Calculated properties

1. a-Ga-Zn-O (cation ratio Ga:Zn = 1:5), Zn atom (bonded to 4 O; 2.51 Å from the defect) at an O vacancy holding two H (charge +2; as one H on metal and a hydroxyl; the missing O was bonded to 4 Zn; nearest metals Zn at 2.1 Å, Zn at 2.2 Å, Zn at 2.3 Å, Zn at 2.8 Å and Zn at 3.7 Å): r2SCAN (remark: not checked against measurements; a learned potential made the glass; without the cell's charged background, about 0.2 eV higher per unit of positive charge; with the core hole its sign may differ) initial-state Zn 1s binding-energy shift (relative to its element's mean in the defect-free film) 0.17 eV, initial-state Zn 1s binding-energy shift (relative to the same atom without the defect) 0.37 eV